DFT results

adsorbed GeH4 on an unsupported WSe2 monolayer (associative (non-dissociative) adsorption at 0.66 nm⁻²) was studied in HSE06-D3//r²SCAN+rVV10 (remark: not checked against measurements), where its adsorption energy (negative if bound) equals -0.34 eV.
Within LAK on r²SCAN geometries, a Zn atom (bonded to 4 O; 3.54 Å from the defect) at an O vacancy holding one H (charge +1; as H on metal; the missing O was bonded to 2 In, 1 Ga and 1 Zn; nearest metals Zn at 2.1 Å, Ga at 2.2 Å, In at 2.6 Å, In at 2.7 Å and Ga at 3.3 Å) in amorphous InGaZnO4 of low density (4.75 g/cm³) (remark: such values missed their lab check; a learned potential made the glass) is found to have a quadrupole coupling C_Q of ⁶⁷Zn of 35.5 MHz.
Within r²SCAN+rVV10, SiH2Cl2 on the 2×1 reconstructed Ge(100) surface terminated by one H per dimer atom (associative (non-dissociative) adsorption at 0.78 nm⁻²) is found to have a net Bader charge on the adsorbate of -0.03 e and a vacuum level shift on adsorption of -0.29 eV.
Within ωB97X-D3(BJ), gaseous SiF(OSiH3)⁻ (doublet, anion of: fluoro(siloxo)silicon) is found to have a Hirshfeld charge on the central Si atom of -0.28 e, a Hirshfeld charge on the F atom of -0.29 e, a Hirshfeld charge on the siloxo ligand of -0.44 e, a Hirshfeld spin population on the central Si atom of 0.84, a Hirshfeld spin population on the F atom of 0.06 and a Hirshfeld spin population on the siloxo ligand of 0.10.
Mo(CO)(NO)* on Mo(111) was studied in r²SCAN+rVV10//rev-vdW-DF2 (remark: the same calculation in rev-vdW-DF2 missed its lab check; some starts fell apart, so it may be short-lived), where its formation energy (against Mo(s), CH4(g), H2O(g), NH3(g) and H2(g)) equals 1.86 eV.
the gas-phase ion-pair formation e⁻ + SiH2Me → SiH2⁻ + CH3⁺ + e⁻ was studied in ωB97M-V//ωB97X-D3(BJ) (remark: not checked against measurements), where its thermochemical threshold energy at 0 K equals 11.42 eV.
Al on Si's site next to In on Si's site in diamond cubic Si (Fd-3m) (charge -1, spin 1/2, about C3v symmetry, nucleus: Si with 4 Si at 2.34 to 2.36 Å, 6.17 Å from the atom with the most spin, mean of 3 alike) was studied in r²SCAN on HSE06 geometries (remark: the isotropic part lacks core polarization), where its isotropic ²⁹Si hyperfine coupling a equals -17.5 MHz and its axial ²⁹Si hyperfine coupling b (A∥ = a + 2b) equals -3.15 MHz.
substitutional Ag on the Ta site in amorphous Ta4N5 (site-averaged) was studied in RPBE on r²SCAN geometries (remark: not checked against measurements; a learned potential made the glass; some hops differ from the host atom's; sites were chosen for an easy hop of the host's atom), where its binding energy to a neighbouring Ta vacancy (positive if they attract) equals -0.25 eV.
FE Hf0.5Zr0.5O2(111) (Pca2_1) between (111)-oriented gold plates with no voltage across them (film thickness 6 cation planes, ordered cation arrangement, misfit strain taken up by fcc Au, sharp interfaces, no domain walls, P measured from cubic fluorite and directed away from the interface at plane 1) was studied in r²SCAN+rVV10 (remark: not checked against measurements; the electrode is strained by up to 7.2%; an electrode reconstructed), where its out-of-plane polar cation-anion offset in cation plane 1 equals 0.14 Å, its out-of-plane polar cation-anion offset in cation plane 2 equals 0.15 Å, its out-of-plane polar cation-anion offset in cation plane 3 equals 0.15 Å, its out-of-plane polar cation-anion offset in cation plane 4 equals 0.15 Å, its out-of-plane polar cation-anion offset in cation plane 5 equals 0.15 Å and its out-of-plane polar cation-anion offset in cation plane 6 equals 0.17 Å.
Within RPBE//r²SCAN+rVV10, the reaction PH2* → PH* + H* (decomposition of an adsorbed fragment; the group's H moves to a surface Ge atom that is three or more bonds from its site, and its P atom bonds to a surface Sn atom that is bonded to its site) at the two atoms of one dimer (Ge-PH2 and Sn-H) on otherwise clean Ge(001)-2×1 (2.56 nm² cell) (remark: r2SCAN+rVV10 missed its lab check on barriers) is found to have an activation barrier of 2.32 eV and a reverse barrier of 2.13 eV.
A recoiling Al atom in Al2O3 (corundum structure, bonded to 6 O, 190-atom cell at 0 K, kicked about 3° off [11-20], 29° from pointing at a bonded neighbour, on a line that passes 0.2 Å from the Al atom 4.8 Å ahead) was studied in r²SCAN molecular dynamics, where its farthest excursion of the struck atom (after a recoil of 39.1 eV) equals 2.36 Å and its farthest excursion of the struck atom (after a recoil of 42.8 eV) equals 3.03 Å.
Within r²SCAN + dilute-defect thermodynamics, the Va_Al defect in CuAl intermetallic (C2/m) (site with mult. 2, site symm. 2/m, unit cell with beta = 125°) (remark: this method missed its lab check on diffusion in compounds) is found to have an effective (Arrhenius) formation energy at 300 °C (stoichiometric crystal) of 1.00 eV, an effective (Arrhenius) formation energy at 300 °C (0.2 at.% excess Al) of 1.26 eV and an effective (Arrhenius) formation energy at 300 °C (0.2 at.% excess Cu) of 0.78 eV.
the gas-phase ion-pair formation e⁻ + PtMe3 → PtMe2⁺ + CH3⁻ + e⁻ was studied in B2GP-PLYP-D3(BJ)//ωB97X-D3(BJ) (remark: not checked against measurements), where its thermochemical threshold energy at 0 K equals 9.67 eV.
Within unimolecular rate theory on r²SCAN-D4//PBE0-D3(BJ), gaseous SiI3N(C(CH3)(NCH(CH3)2))(CH(CH3)2) (10 Pa in 100 Pa of N2) (remark: the same calculation in ωB97M-V missed its lab check on main-group rates; faster routes may be missing) is found to have a log10 of an upper bound on the total one-step unimolecular decomposition rate in s⁻¹ (100 °C) of -12.8, a log10 of an upper bound on the total one-step unimolecular decomposition rate in s⁻¹ (200 °C) of -7.3, a log10 of an upper bound on the total one-step unimolecular decomposition rate in s⁻¹ (300 °C) of -3.5, a log10 of an upper bound on the total one-step unimolecular decomposition rate in s⁻¹ (400 °C) of -0.7 and a temperature at which an upper bound on the total one-step unimolecular decomposition rate reaches 0.01 s⁻¹ of 350 °C.
An O vacancy holding one H (charge 0; as H on metal; the missing O was bonded to 2 In and 1 Ga; nearest metals In at 1.9 Å, In at 2.0 Å, Ga at 2.7 Å, In at 3.4 Å and In at 3.6 Å) in In-Ga-O in the amorphous phase (In:Ga at. ratio 2:1) was studied in HSE06 on r²SCAN geometries (remark: not checked against measurements; a learned potential made the glass; it may ionize in a larger cell; this form is never the stable one in HSE06), where its standard deviation of the whole ESR pattern from In, Ga and H hyperfine splittings equals 95.1 mT, its standard deviation of the whole ESR pattern from In, Ga and H hyperfine splittings (without the nucleus that adds most) equals 32.5 mT and its participation ratio of the spin (as a share of a cell of about 180 atoms) equals 0.030.
the ionizing electron–AlCl(SH) collision producing AlCl + SH⁺ + 2e in the gas phase was studied in B2GP-PLYP-D3(BJ)//ωB97X-D3(BJ) (remark: not checked against measurements), where its thermochemical threshold energy at 0 K equals 12.30 eV.